DFT results

LiMn2O4 (P213, cubic) was studied in r2SCAN+U (remark: the magnetic order is undecided), where its maximum local magnetic moment equals 3.94 μ_B, its magnetisation μ0M equals 0.33 T and its energy change from FM to the most stable non-FM ordering equals 0.0 meV per magnetic atom.